Simulation summary

Calculations on a freestanding sheet of Bi2Ge2Te5 with DFT (LDA) yield an electron affinity χ of 4.4 eV.

Calculations on a freestanding sheet of HfSe6Sn2 with r²SCAN+rVV10 yield an electron affinity χ of 5.6 eV.

With DFT-r2SCAN, we obtain for a freestanding sheet of SbScSe3 (remark: doubtful) an electron affinity χ of 5.2 eV.

With SCAN, we obtain for a sheet of SnS2 an electron affinity χ of 5.2 eV.

With DFT-r2SCAN, we obtain for a freestanding sheet of GeSb2Se4 (remark: doubtful) an electron affinity χ of 4.6 eV.

With DFT-PBEsol, we obtain for a freestanding sheet of BiGeSbTe4 (remark: doubtful) an electron affinity χ of 4.8 eV.

Calculations on a sheet of Hf3S4Se2 with HSE06@PBE yield an electron affinity χ of 4.7 eV.

With DFT-PBEsol, we obtain for a sheet of Ge2SeTe (+3% uniaxial strain along a shortest lattice vector, other dimensions held) (remark: doubtful) an electron affinity χ of 3.8 eV.

With DFT-r2SCAN, we obtain for a sheet of VOCl (+4.8% biaxial strain in its plane) an electron affinity χ of 5.8 eV.

With DFT-r2SCAN, we obtain for a freestanding sheet of titanium trichloride an electron affinity χ of 5.1 eV.

With DFT-r2SCAN, we obtain for a freestanding sheet of BiSb3SeTe5 (+2% uniaxial strain in its plane, at right angles to a shortest lattice vector) (remark: doubtful) an electron affinity χ of 4.4 eV.

With DFT-r2SCAN, we obtain for a freestanding sheet of NbReSe4 an electron affinity χ of 4.3 eV.

With DFT (LDA), we obtain for a freestanding sheet of ordered In0.75Ga0.25Te (+1.5% uniaxial strain along a shortest lattice vector) an electron affinity χ of 4.5 eV.

Calculations on a freestanding sheet of FIPb (+2% uniaxial strain in its plane, at right angles to a shortest lattice vector) with N12-SX yield an electron affinity χ of 3.8 eV.

Calculations on a freestanding sheet of gallium(III) telluride (on the lattice of Sb2Te3) with PBEsol+D3 yield an electron affinity χ of 4.9 eV.

With WC, we obtain for a freestanding sheet of ordered In0.5Ga0.5S0.5Se0.5 an electron affinity χ of 3.6 eV.

Calculations on a freestanding sheet of antimony trisulfide (-1.6% uniaxial strain along a shortest lattice vector) with TPSS yield an electron affinity χ of 3.9 eV.

Calculations on a sheet of AgP2BiSe6 with DFT (LDA) (remark: doubtful) yield an electron affinity χ of 4.6 eV.

Calculations on a freestanding sheet of ordered Sn0.5Ge0.5Se2 with DFT-HSE06 (remark: doubtful: this k-mesh is coarse for a metal) yield an electron affinity χ of 5.4 eV.

Calculations on a freestanding sheet of cadmium iodide with DFT-PBEsol yield an electron affinity χ of 3.9 eV.

With DFT-PBEsol, we obtain for a freestanding sheet of cadmium bromide an electron affinity χ of 3.9 eV.

With DFT-r2SCAN, we obtain for a freestanding sheet of ClSbTe (remark: doubtful) an electron affinity χ of 3.9 eV.

With HSEsol, we obtain for a freestanding sheet of BiGeScTe4 (+1% biaxial strain in its plane) (remark: doubtful) an electron affinity χ of 5.1 eV.

With DFT-PBEsol, we obtain for a freestanding sheet of B3GaN2P2 an electron affinity χ of 3.7 eV.